HSE06 run on Ag2CdGeSe2Te2 (space group C2) finished: average volume per atom = 29.4 Å^3/atom
r2SCAN run on Hg8Se3Te5 (space group P3m1) finished: average volume per atom = 33.3 Å^3/atom
LDA run on V2O (space group P-3m1) finished: average volume per atom = 9.9 Å^3/atom
PET-OMat-S (machine-learned potential) run on Ca4TeSIBr (space group P2/m) finished: average volume per atom = 29.7 Å^3/atom